compound & space group & system & functional & remark & result \\
\hline
ScZrIn & - & (100) film, about 8 Å thick, with Tl for the outermost In & PBEsol & - & DOS within ~0.2 eV of E$_F$ 1.161 states/eV per atom \\
Mg$_4$Ir$_2$GeSi(11$\bar{2}$0) & P$\bar{6}$m2, hexagonal & film thickness 6.3 Å & HSE06 & doubtful: it includes the strain energy of another functional's geometry & γ$_{surf}$ 1.40 J m-2 \\
WCo$_8$(001) & I4/mmm, tetragonal & film thickness 3.5 Å & MACE-MPA-0 (machine-learned potential) & - & γ$_{surf}$ 2.66 J m-2 \\
V5Si3 & P63/mcm & As substituting for Si, 1 in 12 & r2SCAN & - & ΔE$_{sub}$ 0.15 eV \\